Calculated properties

- CoPd2 in Immm, ↑↓↑↓ spin order: GGA-PBEsol calculated energy band gap 0.00 eV